We ran B3LYP-D4/C-PCM with no outer waters on the neutral complex [Cu(C₆H₁₂NO₄)(H₂O)] in water (roughly tetrahedral, singlet, ligand bound by 1 alcohol OH, 1 amine N and 1 carboxyl O, protonated at alcohol O and coordinated alcohol O; ligand, in any protonation state: bicinate) and found that its Cu–O(carboxyl) bond length is 2.024 Å, its Cu–N(amine) bond length is 2.252 Å, its bond length from Cu to the ligand's alcohol OH is 2.353 Å and its distance between copper and the coordinated water oxygen is 2.028 Å.